DFT results

PBEsol predicts that Ge1 O1 Sr3 in Pnma, no. 62 has a hole mass (harmonic mean over directions) of 0.132 m_e.

mBJ gives SnGe2Si5 in I-42m a hole mass (harmonic mean over directions) of 0.206 m_e and a median energy of the optical transitions of 4.081 eV.

PBEsol+D3 gives RbLiBr2 in Immm (remark: doubtful) a hole mass (harmonic mean over directions) of 1.039 m_e.

WC gives Ca1 Se2 Zn1 in Cmmm, no. 65 (remark: doubtful) a hole mass (harmonic mean over directions) of 1.701 m_e.

r2SCAN+D3(BJ) predicts that As4 S3 Te3 in Cm, no. 8 has a hole mass (harmonic mean over directions) of 0.289 m_e.

r²SCAN gives ZnSbTe2Cl in C2/m (remark: doubtful) a hole mass (harmonic mean over directions) of 0.282 m_e.

OFR2 gives Cu2 S1 Sb2 Se1 Te2 in P2/m, no. 10 (remark: doubtful) a hole mass (harmonic mean over directions) of 0.540 m_e.

r²SCAN predicts that Bi1 Ca2 Cd1 Sb1 in Cmc2_1, no. 36 has a hole mass (harmonic mean over directions) of 0.138 m_e, a shear modulus (Hill average) of 23.17 GPa, a Young's modulus (Hill average) of 57.41 GPa, a Poisson's ratio (Hill average) of 0.239 and a longitudinal speed of sound in a polycrystal of 3.445 km/s.

LDA gives Cu2 Mg1 S2 Si1 Te2 in Fmm2, no. 42 a hole mass (harmonic mean over directions) of 0.468 m_e.

r²SCAN gives Ga2 Hg1 Se2 in C2/m, no. 12 a hole mass (harmonic mean over directions) of 0.298 m_e.

r²SCAN predicts that Cs2 H4 Ni1 in I4/mmm, no. 139 (remark: doubtful) has a hole mass (harmonic mean over directions) of 8.317 m_e.

r²SCAN predicts that Ag2SnSe2Te in Cmc21 (remark: doubtful: the gap is so narrow that the bands may be inverted) has a hole mass (harmonic mean over directions) of 0.365 m_e.

r²SCAN gives Cl2 Cs1 F1 Hg1 in P2_1/m, no. 11 (remark: doubtful) a hole mass (harmonic mean over directions) of 3.298 m_e.

LDA gives a two-dimensional crystal of MoTe2 (molybdenum ditelluride) in P-6m2, no. 187 (N = 3 layers) a hole mass (harmonic mean over directions) of 9.327 m_e.

rev-vdW-DF2 predicts that a two-dimensional crystal of bulk Janus 2H-MoSSe (N = 3 layers) (remark: doubtful: the gap is so narrow that the bands may be inverted) has a hole mass (harmonic mean over directions) of 1.302 m_e.

r2SCAN+rVV10 predicts that Ca1 Mg1 P2 Se6 in R3, no. 146 has a hole mass (harmonic mean over directions) of 1.178 m_e.